Computed values

When Sr2InTaO6 (I4/m) is calculated with r2SCAN (remark: doubtful), the hole mass (harmonic mean over directions) is 2.421 m_e.
We ran PBE on orthorhombic TaMo (Cmmm, No. 65) (-0.8% biaxial strain in the (001) plane) and found that its calculated band gap is 0.0 eV.